Calculations on the reaction Ru(chd)* → Ru(cyclo[CH2CHCHCHCHCH])* + H* on Ru(0001) (chd: 1,3-cyclohexadiene) with r2SCAN+rVV10//rev-vdW-DF2 (remark: the same calculation in rev-vdW-DF2 missed its lab check; the barrier may be too low, as DFT didn't follow the whole path) yield an activation barrier from the adsorbed reactant of 0.59 eV.